Simulation summary

At the r²SCAN level, La2Pt3CuAs4 [P-4m2] shows an ω$_{p}$ of 3.45 eV, an rms electron group velocity at E$_{F}$ of 5.64 ×10⁵ m/s, a figure of merit ρ$_{0λ}$ of 25.6 ×10⁻¹⁶ Ω m², a minimum unscreened plasma frequency of 2.28 eV, a largest principal value of ω$_{p}$ of 3.90 eV and a figure of merit ρλ along the optimal transport axis of 20.3 ×10⁻¹⁶ Ω m².
According to r²SCAN, monoclinic Zn$_{3}$Ga$_{7}$ [C2/m] has an ω$_{p}$ of 10.39 eV, an rms electron group velocity at E$_{F}$ of 14.7 ×10⁵ m/s, a figure of merit ρ$_{0λ}$ of 7.01 ×10⁻¹⁶ Ω m², a minimum unscreened plasma frequency of 10.06 eV, a largest principal value of ω$_{p}$ of 10.64 eV and a figure of merit ρλ along the optimal transport axis of 6.75 ×10⁻¹⁶ Ω m².
According to r²SCAN, tetragonal Ta$_{3}$W$_{5}$ [P4/mmm] has an ω$_{p}$ of 6.43 eV, an rms electron group velocity at E$_{F}$ of 7.91 ×10⁵ m/s, a figure of merit ρ$_{0λ}$ of 9.92 ×10⁻¹⁶ Ω m², a minimum unscreened plasma frequency of 5.31 eV, a largest principal value of ω$_{p}$ of 6.92 eV and a figure of merit ρλ along the optimal transport axis of 8.48 ×10⁻¹⁶ Ω m².
According to r2SCAN+rVV10, hexagonal NaSnSb [P6$_{3}$mc] has an ω$_{p}$ of 0.32 eV, an rms electron group velocity at E$_{F}$ of 2.47 ×10⁵ m/s, a minimum unscreened plasma frequency of 0.27 eV, a largest principal value of ω$_{p}$ of 0.39 eV and a figure of merit ρλ along the optimal transport axis of 928 ×10⁻¹⁶ Ω m².
According to r2SCAN+rVV10, monoclinic Rb$_{2}$UPuSe$_{4}$ [P2/m] has an ω$_{p}$ of 0.76 eV, an rms electron group velocity at E$_{F}$ of 1.48 ×10⁵ m/s, a figure of merit ρ$_{0λ}$ of 159 ×10⁻¹⁶ Ω m², a minimum unscreened plasma frequency of 0.07 eV, a largest principal value of ω$_{p}$ of 1.28 eV and a figure of merit ρλ along the optimal transport axis of 64.4 ×10⁻¹⁶ Ω m².
At the r²SCAN level, Cu3SbS4 [P-43m] shows an ω$_{p}$ of 1.87 eV, an rms electron group velocity at E$_{F}$ of 3.42 ×10⁵ m/s and a figure of merit ρ$_{0λ}$ of 52.3 ×10⁻¹⁶ Ω m².
According to r2SCAN+rVV10, tetragonal Sr$_{2}$CaAuN [P4/mmm] has an ω$_{p}$ of 3.26 eV, an rms electron group velocity at E$_{F}$ of 4.61 ×10⁵ m/s, a figure of merit ρ$_{0λ}$ of 23.5 ×10⁻¹⁶ Ω m², a minimum unscreened plasma frequency of 3.14 eV, a largest principal value of ω$_{p}$ of 3.32 eV and a figure of merit ρλ along the optimal transport axis of 23.2 ×10⁻¹⁶ Ω m².
According to r²SCAN, orthorhombic Ni$_{3}$Sn [Pmmn] has an ω$_{p}$ of 4.51 eV, an rms electron group velocity at E$_{F}$ of 4.14 ×10⁵ m/s, a figure of merit ρ$_{0λ}$ of 10.4 ×10⁻¹⁶ Ω m², a minimum unscreened plasma frequency of 4.07 eV, a largest principal value of ω$_{p}$ of 4.82 eV and a figure of merit ρλ along the optimal transport axis of 8.94 ×10⁻¹⁶ Ω m².
According to r²SCAN, cubic MnFeSb [F$\bar{4}$3m] has an ω$_{p}$ of 4.09 eV, an rms electron group velocity at E$_{F}$ of 5.27 ×10⁵ m/s, a figure of merit ρ$_{0λ}$ of 15.9 ×10⁻¹⁶ Ω m² and a transport spin polarization of 100 %.
At the r²SCAN level, orthorhombic Sc$_{2}$RhZn [Pmma] shows an ω$_{p}$ of 4.10 eV, an rms electron group velocity at E$_{F}$ of 4.63 ×10⁵ m/s, a figure of merit ρ$_{0λ}$ of 14.5 ×10⁻¹⁶ Ω m², a minimum unscreened plasma frequency of 3.14 eV, a largest principal value of ω$_{p}$ of 5.05 eV and a figure of merit ρλ along the optimal transport axis of 10.5 ×10⁻¹⁶ Ω m².
According to r²SCAN, HfVMn4 [R3m] has an ω$_{p}$ of 3.43 eV, an rms electron group velocity at E$_{F}$ of 3.03 ×10⁵ m/s, a figure of merit ρ$_{0λ}$ of 13.5 ×10⁻¹⁶ Ω m², a minimum unscreened plasma frequency of 3.25 eV, a largest principal value of ω$_{p}$ of 3.75 eV and a figure of merit ρλ along the optimal transport axis of 11.2 ×10⁻¹⁶ Ω m².
According to r²SCAN, orthorhombic Ti$_{2}$VGa$_{3}$ [Immm] has an ω$_{p}$ of 2.93 eV, an rms electron group velocity at E$_{F}$ of 3.21 ×10⁵ m/s, a figure of merit ρ$_{0λ}$ of 19.1 ×10⁻¹⁶ Ω m², a minimum unscreened plasma frequency of 2.25 eV, a largest principal value of ω$_{p}$ of 3.93 eV and a figure of merit ρλ along the optimal transport axis of 10.6 ×10⁻¹⁶ Ω m².
At the r²SCAN level, tetragonal SrNiPdGa$_{2}$ [I$\bar{4}$m2] shows an ω$_{p}$ of 5.38 eV, an rms electron group velocity at E$_{F}$ of 6.09 ×10⁵ m/s, a figure of merit ρ$_{0λ}$ of 11.0 ×10⁻¹⁶ Ω m², a minimum unscreened plasma frequency of 5.00 eV, a largest principal value of ω$_{p}$ of 5.56 eV and a figure of merit ρλ along the optimal transport axis of 9.80 ×10⁻¹⁶ Ω m².
At the r²SCAN level, rhombohedral Rb$_{2}$AlTe$_{3}$O$_{12}$ [R$\bar{3}$m] shows an ω$_{p}$ of 0.78 eV, an rms electron group velocity at E$_{F}$ of 1.00 ×10⁵ m/s, a figure of merit ρ$_{0λ}$ of 86.7 ×10⁻¹⁶ Ω m², a minimum unscreened plasma frequency of 0.62 eV, a largest principal value of ω$_{p}$ of 1.03 eV and a figure of merit ρλ along the optimal transport axis of 52.6 ×10⁻¹⁶ Ω m².
According to r²SCAN, tetragonal YFe$_{2}$GeSi [I4mm] has an ω$_{p}$ of 3.89 eV, an rms electron group velocity at E$_{F}$ of 5.91 ×10⁵ m/s, a figure of merit ρ$_{0λ}$ of 21.7 ×10⁻¹⁶ Ω m², a minimum unscreened plasma frequency of 3.52 eV, a largest principal value of ω$_{p}$ of 4.53 eV and a figure of merit ρλ along the optimal transport axis of 19.0 ×10⁻¹⁶ Ω m².
According to r²SCAN, monoclinic Ta$_{4}$V$_{2}$Au$_{3}$C$_{3}$ [C2/c] has an ω$_{p}$ of 4.21 eV, an rms electron group velocity at E$_{F}$ of 4.05 ×10⁵ m/s, a figure of merit ρ$_{0λ}$ of 12.0 ×10⁻¹⁶ Ω m², a minimum unscreened plasma frequency of 3.25 eV, a largest principal value of ω$_{p}$ of 4.64 eV and a figure of merit ρλ along the optimal transport axis of 10.0 ×10⁻¹⁶ Ω m².
At the r2SCAN+rVV10 level, monoclinic LiSn$_{2}$SbTe$_{4}$ [P2/m] shows an ω$_{p}$ of 1.78 eV, an rms electron group velocity at E$_{F}$ of 6.18 ×10⁵ m/s, a figure of merit ρ$_{0λ}$ of 103 ×10⁻¹⁶ Ω m², a minimum unscreened plasma frequency of 1.13 eV, a largest principal value of ω$_{p}$ of 2.10 eV and a figure of merit ρλ along the optimal transport axis of 81.8 ×10⁻¹⁶ Ω m².
According to r²SCAN, Rh2AuGa [P4/mmm] has an ω$_{p}$ of 5.73 eV, an rms electron group velocity at E$_{F}$ of 5.20 ×10⁵ m/s, a figure of merit ρ$_{0λ}$ of 8.40 ×10⁻¹⁶ Ω m², a minimum unscreened plasma frequency of 4.47 eV, a largest principal value of ω$_{p}$ of 6.27 eV and a figure of merit ρλ along the optimal transport axis of 6.96 ×10⁻¹⁶ Ω m².
According to r²SCAN, monoclinic Ca$_{8}$Rh$_{2}$Ag [Cm] has an ω$_{p}$ of 2.34 eV, an rms electron group velocity at E$_{F}$ of 3.34 ×10⁵ m/s, a figure of merit ρ$_{0λ}$ of 32.1 ×10⁻¹⁶ Ω m², a minimum unscreened plasma frequency of 2.21 eV, a largest principal value of ω$_{p}$ of 2.55 eV and a figure of merit ρλ along the optimal transport axis of 26.5 ×10⁻¹⁶ Ω m².
At the r²SCAN level, ZrNiAl-type LaPdSn shows an ω$_{p}$ of 2.11 eV, an rms electron group velocity at E$_{F}$ of 4.11 ×10⁵ m/s, a figure of merit ρ$_{0λ}$ of 46.0 ×10⁻¹⁶ Ω m², a minimum unscreened plasma frequency of 1.71 eV, a largest principal value of ω$_{p}$ of 2.75 eV and a figure of merit ρλ along the optimal transport axis of 25.8 ×10⁻¹⁶ Ω m².
According to r²SCAN, orthorhombic LiPd$_{3}$Al [Cmcm] has an ω$_{p}$ of 6.16 eV, an rms electron group velocity at E$_{F}$ of 8.97 ×10⁵ m/s, a figure of merit ρ$_{0λ}$ of 12.3 ×10⁻¹⁶ Ω m², a minimum unscreened plasma frequency of 5.96 eV, a largest principal value of ω$_{p}$ of 6.47 eV and a figure of merit ρλ along the optimal transport axis of 11.2 ×10⁻¹⁶ Ω m².
According to r²SCAN, tetragonal Pd$_{4}$Ag$_{3}$Al [I4/mmm] has an ω$_{p}$ of 5.40 eV, an rms electron group velocity at E$_{F}$ of 8.29 ×10⁵ m/s, a figure of merit ρ$_{0λ}$ of 15.1 ×10⁻¹⁶ Ω m², a minimum unscreened plasma frequency of 5.16 eV, a largest principal value of ω$_{p}$ of 5.85 eV and a figure of merit ρλ along the optimal transport axis of 12.9 ×10⁻¹⁶ Ω m².
At the r²SCAN level, cubic CaTi$_{2}$Al$_{20}$ [Fd$\bar{3}$m] shows an ω$_{p}$ of 2.91 eV, an rms electron group velocity at E$_{F}$ of 4.14 ×10⁵ m/s and a figure of merit ρ$_{0λ}$ of 27.8 ×10⁻¹⁶ Ω m².
According to r²SCAN, LaMgAg2 [R-3m] has an ω$_{p}$ of 4.96 eV, an rms electron group velocity at E$_{F}$ of 5.33 ×10⁵ m/s, a figure of merit ρ$_{0λ}$ of 11.7 ×10⁻¹⁶ Ω m², a minimum unscreened plasma frequency of 3.51 eV, a largest principal value of ω$_{p}$ of 5.54 eV and a figure of merit ρλ along the optimal transport axis of 9.78 ×10⁻¹⁶ Ω m².
According to r²SCAN, tetragonal YHf$_{2}$Ga$_{2}$ [P4/mbm] has an ω$_{p}$ of 4.15 eV, an rms electron group velocity at E$_{F}$ of 4.31 ×10⁵ m/s, a figure of merit ρ$_{0λ}$ of 12.9 ×10⁻¹⁶ Ω m², a minimum unscreened plasma frequency of 3.18 eV, a largest principal value of ω$_{p}$ of 5.60 eV and a figure of merit ρλ along the optimal transport axis of 7.90 ×10⁻¹⁶ Ω m².
According to r2SCAN+rVV10, ThSbSe [P4/nmm] has an ω$_{p}$ of 4.53 eV, an rms electron group velocity at E$_{F}$ of 7.03 ×10⁵ m/s, a figure of merit ρ$_{0λ}$ of 18.4 ×10⁻¹⁶ Ω m², a minimum unscreened plasma frequency of 1.33 eV, a largest principal value of ω$_{p}$ of 5.47 eV and a figure of merit ρλ along the optimal transport axis of 13.0 ×10⁻¹⁶ Ω m².
According to r2SCAN+rVV10, triclinic BiHgN [P$\bar{1}$] has an ω$_{p}$ of 4.81 eV, an rms electron group velocity at E$_{F}$ of 12.3 ×10⁵ m/s, a figure of merit ρ$_{0λ}$ of 27.8 ×10⁻¹⁶ Ω m², a largest principal value of ω$_{p}$ of 6.18 eV and a figure of merit ρλ along the optimal transport axis of 17.6 ×10⁻¹⁶ Ω m².
At the r²SCAN level, rhombohedral Nb$_{2}$InB [R$\bar{3}$m] shows an ω$_{p}$ of 2.67 eV, an rms electron group velocity at E$_{F}$ of 4.55 ×10⁵ m/s, a figure of merit ρ$_{0λ}$ of 33.6 ×10⁻¹⁶ Ω m², a minimum unscreened plasma frequency of 2.66 eV, a largest principal value of ω$_{p}$ of 2.67 eV and a figure of merit ρλ along the optimal transport axis of 32.5 ×10⁻¹⁶ Ω m².
According to r²SCAN, orthorhombic YMg$_{14}$Al [Amm2] has an ω$_{p}$ of 4.18 eV, an rms electron group velocity at E$_{F}$ of 6.16 ×10⁵ m/s, a figure of merit ρ$_{0λ}$ of 19.0 ×10⁻¹⁶ Ω m², a minimum unscreened plasma frequency of 3.23 eV, a largest principal value of ω$_{p}$ of 4.58 eV and a figure of merit ρλ along the optimal transport axis of 16.1 ×10⁻¹⁶ Ω m².
According to r²SCAN, cubic HfTiNi$_{4}$ [F$\bar{4}$3m] has an ω$_{p}$ of 2.78 eV, an rms electron group velocity at E$_{F}$ of 2.13 ×10⁵ m/s and a figure of merit ρ$_{0λ}$ of 14.4 ×10⁻¹⁶ Ω m².
At the r2SCAN+U+rVV10 level, monoclinic CuAmBr$_{6}$ [C2/m] shows an ω$_{p}$ of 0.32 eV, an rms electron group velocity at E$_{F}$ of 0.91 ×10⁵ m/s, a figure of merit ρ$_{0λ}$ of 493 ×10⁻¹⁶ Ω m², a minimum unscreened plasma frequency of 0.17 eV, a largest principal value of ω$_{p}$ of 0.47 eV and a figure of merit ρλ along the optimal transport axis of 249 ×10⁻¹⁶ Ω m².
According to r2SCAN+rVV10, orthorhombic TlAg$_{5}$Te$_{4}$ [Immm] has an ω$_{p}$ of 2.78 eV, an rms electron group velocity at E$_{F}$ of 4.90 ×10⁵ m/s, a figure of merit ρ$_{0λ}$ of 35.1 ×10⁻¹⁶ Ω m², a minimum unscreened plasma frequency of 1.63 eV, a largest principal value of ω$_{p}$ of 3.52 eV and a figure of merit ρλ along the optimal transport axis of 23.7 ×10⁻¹⁶ Ω m².